DFT results

[ωB97M-V/SMD//B3LYP-D4] wet-etch step in which aqueous F⁻ breaks the B-N bond of the SiBN cluster model B(OH)2-NHSiH3, 3 additional explicit water molecules, 1 M etchant, associative mechanism (remark: this method missed its lab check): gas-phase electronic component of the free-energy barrier at 25 °C = -1.1 kJ/mol, continuum solvation correction ΔΔG_solv to the free-energy barrier at 25 °C = 15.6 kJ/mol, zero-point energy contribution to the Gibbs free energy of activation at 25 °C = -0.7 kJ/mol, ΔH_therm contribution to ΔG‡(25 °C) = -4.0 kJ/mol, activation entropy term −TΔS‡ at 25 °C = 62.7 kJ/mol
[ωB97M-V/SMD//B3LYP-D4] aqueous-phase attack of the HF2⁻ ion that cleaves the Si–N bond of Si(OH)3-NHSiH3 (a cluster representing silicon nitride), 3 additional explicit water molecules, 1 M etchant, associative mechanism (remark: this method missed its lab check; ωB97M-V's Si-N barriers are far below those from measured etch rates): gas-phase electronic component of the free-energy barrier at 25 °C = -72.7 kJ/mol, continuum solvation correction ΔΔG_solv to the free-energy barrier at 25 °C = 50.6 kJ/mol, zero-point energy contribution to the Gibbs free energy of activation at 25 °C = 16.9 kJ/mol, ΔH_therm contribution to ΔG‡(25 °C) = -6.8 kJ/mol, activation entropy term −TΔS‡ at 25 °C = 68.6 kJ/mol
[ωB97M-V/SMD//B3LYP-D4] the aqueous cleavage of the Si-N bond of Si(OH)3-N(SiH3)2 (a cluster model of silicon nitride) by HF2⁻, 3 further explicit waters, etchant at 1 mol/L, associative path (remark: this method missed its lab check; ωB97M-V's Si-N barriers are far below those from measured etch rates): gas-phase electronic component of the free-energy barrier at 25 °C = -86.6 kJ/mol, continuum solvation correction ΔΔG_solv to the free-energy barrier at 25 °C = 70.7 kJ/mol, zero-point energy contribution to the Gibbs free energy of activation at 25 °C = 17.1 kJ/mol, ΔH_therm contribution to ΔG‡(25 °C) = -7.7 kJ/mol, activation entropy term −TΔS‡ at 25 °C = 72.5 kJ/mol
[ωB97M-V/SMD//B3LYP-D4] aqueous-phase attack of the H2PO4⁻ ion that cleaves the Si–N bond of Si(NHSiH3)3-NH2 (a cluster representing silicon nitride), 3 additional explicit water molecules, 1 M etchant, associative mechanism (remark: this method missed its lab check; ωB97M-V's Si-N barriers are far below those from measured etch rates): gas-phase electronic component of the free-energy barrier at 25 °C = -109.5 kJ/mol, continuum solvation correction ΔΔG_solv to the free-energy barrier at 25 °C = 70.4 kJ/mol, zero-point energy contribution to the Gibbs free energy of activation at 25 °C = 17.7 kJ/mol, ΔH_therm contribution to ΔG‡(25 °C) = -1.9 kJ/mol, activation entropy term −TΔS‡ at 25 °C = 60.2 kJ/mol